Simulation summary

NaGdSSe (space group R3m), (11-20) surface, 4.1 Å film
functional: GGA-PBEsol
ionization potential: 5.3 eV

TeZn, (10-10)-oriented film, thickness of about 11 Å, with substitution of the outermost Te by Se
functional: HSE06
ionization potential: 5.9 eV

AgBiPCl, S substituting for P in a sheet, under +1% of biaxial strain in its plane, 25% S
functional: HSE06
remark: doubtful
ionization potential: 3.9 eV

alpha-OPb, two-dimensional crystal, 3L
functional: WC
ionization potential: 4.0 eV

Ge4STe3, two-dimensional crystal
functional: GGA-PBEsol
ionization potential: 4.1 eV

InN2Sc (space group C2/m, monoclinic), (010) surface plane, 6.5 Å slab
functional: GGA-PBE
ionization potential: 4.3 eV

zinc-blende GaSb, (110) surface plane, 10.8 Å slab
functional: HSE06
ionization potential: 4.9 eV
observed: ionisation energy = 4.79 eV (single crystal, (110) face, 1x1 surface)

wurtzite AgBr (space group P63mc), (11-20) surface, 8.7 Å film
functional: GGA-PBE
ionization potential: 6.0 eV
observed: AgBr (Fm-3m): ionisation energy = 6 eV (photoemission threshold)

CdHg3Te6Zn2 (space group Cm, monoclinic), (010) surface plane, 6.7 Å slab
functional: r²SCAN
ionization potential: 5.6 eV

zircon-type LuO4P (space group I41/amd, tetragonal), (110) surface plane, 4.8 Å slab
functional: HSE06@PBE
ionization potential: 8.8 eV

AlAs, (110)-oriented film, thickness of about 12 Å, with substitution of the outermost As by P
functional: rSCAN
ionization potential: 5.7 eV

α-GaLiO2, (11-20) surface plane, 7.2 Å slab
functional: GGA-PBE
ionization potential: 5.8 eV

SnPtSSe3 (space group C2/m), sheet, 2 layers
functional: rev-vdW-DF2
ionization potential: 5.7 eV

BiIr2NbS8 (space group Pmn21), sheet, 1 layer
functional: LDA
remark: doubtful
ionization potential: 6.0 eV

Mo3S3Se7W2 (space group Cm, monoclinic), two-dimensional crystal, thickness 1 layer
functional: rVV10
remark: doubtful
ionization potential: 5.6 eV

I6PbSn (space group R3, rhombohedral), two-dimensional crystal, thickness 1 layer
functional: rev-vdW-DF2
ionization potential: 6.3 eV

HfO4Zr (space group Pmmn, orthorhombic), (010) surface plane, 8.9 Å slab
functional: GGA-PBEsol
ionization potential: 5.1 eV

2H-AlP, (10-10) surface plane, 16.7 Å slab
functional: HSE06@PBE
ionization potential: 6.2 eV

6H-CdI2 (space group P-3m1), sheet, 1 layer
functional: vdW-DF
ionization potential: 6.6 eV

CuPt-ordered As2GaIn (space group R3m, rhombohedral), (11-20) surface plane, 8.3 Å slab
functional: GGA-PBE
ionization potential: 4.9 eV

Cd2SSe (space group Pmn21, orthorhombic), (100) surface plane, 8.6 Å slab
functional: RPBE
ionization potential: 5.8 eV

SnGeS2 (space group Cm), (010) surface, 3.9 Å film
functional: revPBE
ionization potential: 4.8 eV

alpha-GeTe (space group R3m), (11-20) surface, 4.2 Å film
functional: GGA-PBE
ionization potential: 4.6 eV

GeN4Si2 (space group P21/m, monoclinic), (010) surface plane, 5.9 Å slab
functional: GGA-PBE
ionization potential: 6.0 eV

AlIn2N3, (100)-oriented film, ~10 Å thick, indexed on the ordered crystal's axes
functional: GGA-PBEsol
ionization potential: 5.3 eV

SnSi2Ge3 (space group I-4m2), (100) surface, 6.1 Å film, hydrogen-capped
functional: GGA-PBE
ionization potential: 4.5 eV

Br4Nb2S3Se (space group Cm, monoclinic), two-dimensional crystal, 2L
functional: optB88-vdW
ionization potential: 5.7 eV

GeSi2 (space group P3m1, trigonal), (11-20) surface plane, 3.9 Å film with H-terminated surfaces
functional: LDA
ionization potential: 5.2 eV

WMoO4Br4 (space group Pm), sheet, 2 layers
functional: optB88-vdW
ionization potential: 6.9 eV

antifluorite Li2O, (111) surface plane, 15.9 Å slab
functional: r²SCAN
ionization potential: 4.1 eV

SeTeZn2 (space group Pmn21, orthorhombic), (100) surface plane, 6.2 Å slab
functional: GGA-PBE
ionization potential: 5.5 eV

alpha-F2Pb (space group Pnma, orthorhombic), (001) surface plane, 15.7 Å slab
functional: HSE06@PBE
ionization potential: 7.6 eV